DFT results

Calculations on Ni2Pt6Al [C2/m] with r²SCAN yield a minimum platinum–aluminum bond distance d_min of 2.53 Å and a minimum nickel–platinum bond distance d_min of 2.62 Å.

With r²SCAN, we obtain for ErCuS2 [Pnma] a minimum copper–sulfur bond distance d_min of 2.29 Å and a minimum erbium–sulfur bond distance d_min of 2.63 Å.

With r²SCAN, we obtain for Ca4RhAg2 [R-3m] a minimum calcium–silver bond distance d_min of 3.00 Å and a minimum calcium–rhodium bond distance d_min of 3.02 Å.

With r²SCAN, we obtain for hexagonal Fe3Sn a nearest-neighbour spacing d(Fe–Fe) of 2.48 Å and a minimum iron–tin bond distance d_min of 2.75 Å.

With r²SCAN+U, we obtain for Y2FePuO8 [Cmmm] a minimum iron–oxygen bond distance d_min of 1.89 Å, a minimum plutonium–oxygen bond distance d_min of 1.97 Å and a minimum yttrium–oxygen bond distance d_min of 2.19 Å.

Calculations on C4H6O7Sr [P21] with r²SCAN+rVV10 yield a minimum hydrogen–oxygen bond distance d_min of 0.97 Å, a minimum hydrogen–carbon bond distance d_min of 1.10 Å, a minimum carbon–oxygen bond distance d_min of 1.25 Å and a minimum strontium–oxygen bond distance d_min of 2.49 Å.

Calculations on TlRa2SbO6 [Fm-3m] with r²SCAN yield a minimum antimony–oxygen bond distance d_min of 2.00 Å, a minimum thallium–oxygen bond distance d_min of 2.26 Å and a minimum radium–oxygen bond distance d_min of 3.01 Å.

Calculations on K2Ni2Mo3O12 [P21/c] with r²SCAN+U yield a minimum molybdenum–oxygen bond distance d_min of 1.71 Å, a minimum nickel–oxygen bond distance d_min of 2.01 Å and a minimum potassium–oxygen bond distance d_min of 2.62 Å.

Calculations on Pt7Ge2B2 [Cmmm] with r²SCAN yield a minimum platinum–boron bond distance d_min of 2.19 Å and a minimum platinum–germanium bond distance d_min of 2.51 Å.

Calculations on Y2GeTe [R-3m] with r²SCAN+rVV10 yield a minimum yttrium–germanium bond distance d_min of 2.89 Å and a minimum yttrium–tellurium bond distance d_min of 3.15 Å.

With r²SCAN, we obtain for SrPd3P2 [C2/m] a nearest-neighbour spacing d(P–P) of 2.20 Å, a minimum palladium–phosphorus bond distance d_min of 2.40 Å and a minimum strontium–phosphorus bond distance d_min of 3.14 Å.

Calculations on Pt3Ga [P4/mbm] with r²SCAN yield a minimum platinum–gallium bond distance d_min of 2.55 Å.

Calculations on Sr2Ir [C2/m] with r²SCAN yield a nearest-neighbour spacing d(Ir–Ir) of 2.55 Å and a minimum strontium–iridium bond distance d_min of 3.07 Å.

With r²SCAN, we obtain for La4AgGa2 [R-3m] a minimum lanthanum–gallium bond distance d_min of 3.14 Å and a minimum lanthanum–silver bond distance d_min of 3.27 Å.

Calculations on NaCaTiTaO6 [Pc] with r²SCAN yield a minimum titanium–oxygen bond distance d_min of 1.91 Å, a minimum tantalum–oxygen bond distance d_min of 1.94 Å, a minimum sodium–oxygen bond distance d_min of 2.33 Å and a minimum calcium–oxygen bond distance d_min of 2.36 Å.

With r²SCAN+rVV10, we obtain for BaLaSb2Te6 [P21/c] a minimum antimony–tellurium bond distance d_min of 2.87 Å, a nearest-neighbour spacing d(Te–Te) of 2.92 Å, a minimum lanthanum–tellurium bond distance d_min of 3.25 Å and a minimum barium–tellurium bond distance d_min of 3.45 Å.

Calculations on La15Rh5Cd2 [R3m] with r²SCAN yield a minimum lanthanum–rhodium bond distance d_min of 2.81 Å, a nearest-neighbour spacing d(Cd–Cd) of 3.17 Å and a minimum lanthanum–cadmium bond distance d_min of 3.46 Å.

With r²SCAN, we obtain for YPdPtAl [P-6m2] a minimum platinum–aluminum bond distance d_min of 2.58 Å, a minimum palladium–aluminum bond distance d_min of 2.63 Å, a minimum yttrium–palladium bond distance d_min of 2.94 Å and a minimum yttrium–platinum bond distance d_min of 2.98 Å.

Calculations on Hf3GeC2 [P63/mmc] with r²SCAN yield a minimum hafnium–carbon bond distance d_min of 2.24 Å and a minimum hafnium–germanium bond distance d_min of 2.85 Å.

With r²SCAN+U, we obtain for CaVAs2O7 [P21/c] a minimum vanadium–oxygen bond distance d_min of 1.62 Å, a minimum arsenic–oxygen bond distance d_min of 1.67 Å and a minimum calcium–oxygen bond distance d_min of 2.29 Å.

With r²SCAN, we obtain for LaCu4GeP2 [P4/nmm] a nearest-neighbour spacing d(P–P) of 2.33 Å, a minimum copper–phosphorus bond distance d_min of 2.40 Å, a minimum copper–germanium bond distance d_min of 2.45 Å and a minimum lanthanum–phosphorus bond distance d_min of 3.08 Å.

With r²SCAN, we obtain for Ir2VIn [P4/mmm] a minimum iridium–vanadium bond distance d_min of 2.61 Å and a minimum iridium–indium bond distance d_min of 2.88 Å.

With r²SCAN, we obtain for Sc4GaC2S [P-6m2] a minimum scandium–carbon bond distance d_min of 2.30 Å, a minimum scandium–sulfur bond distance d_min of 2.64 Å and a minimum scandium–gallium bond distance d_min of 3.11 Å.

With r²SCAN, we obtain for Y3Ag2Zn4 [C2/m] a nearest-neighbour spacing d(Zn–Zn) of 2.51 Å, a minimum silver–zinc bond distance d_min of 2.63 Å and a minimum yttrium–zinc bond distance d_min of 3.10 Å.

Calculations on Y3Ru3InGa8 [Pm-3m] with r²SCAN yield a minimum ruthenium–gallium bond distance d_min of 2.66 Å, a minimum yttrium–gallium bond distance d_min of 2.97 Å and a minimum yttrium–indium bond distance d_min of 3.21 Å.

Calculations on Ag3AsS4 [P-43n] with r²SCAN yield a minimum arsenic–sulfur bond distance d_min of 2.19 Å and a minimum silver–sulfur bond distance d_min of 2.62 Å.

With r²SCAN, we obtain for YMnAl3 [Pnma] a minimum manganese–aluminum bond distance d_min of 2.47 Å and a minimum yttrium–manganese bond distance d_min of 3.07 Å.

With r²SCAN+U+rVV10, we obtain for CsSrMnBr5 [C2/c] a minimum manganese–bromine bond distance d_min of 2.51 Å, a minimum strontium–bromine bond distance d_min of 2.91 Å and a minimum cesium–bromine bond distance d_min of 3.45 Å.

With r²SCAN, we obtain for CaY2Ag6 [P6/mmm] a nearest-neighbour spacing d(Ag–Ag) of 2.70 Å, a minimum yttrium–silver bond distance d_min of 3.23 Å and a minimum calcium–silver bond distance d_min of 3.24 Å.

Calculations on Ag2HgICl3 [Cm] with r²SCAN+rVV10 yield a minimum mercury–chlorine bond distance d_min of 2.44 Å, a minimum silver–chlorine bond distance d_min of 2.58 Å and a minimum mercury–iodine bond distance d_min of 2.69 Å.

Calculations on SrCu4TiO(PO4)4 [P4212] with r²SCAN+U yield a minimum phosphorus–oxygen bond distance d_min of 1.53 Å, a minimum titanium–oxygen bond distance d_min of 1.71 Å, a minimum copper–oxygen bond distance d_min of 1.92 Å and a minimum strontium–oxygen bond distance d_min of 2.60 Å.

With r²SCAN+rVV10, we obtain for C4H4Al2Br6N2 [P21/c] a minimum carbon–hydrogen bond distance d_min of 1.08 Å, a minimum carbon–nitrogen bond distance d_min of 1.34 Å, a minimum aluminum–nitrogen bond distance d_min of 2.00 Å and a minimum aluminum–bromine bond distance d_min of 2.26 Å.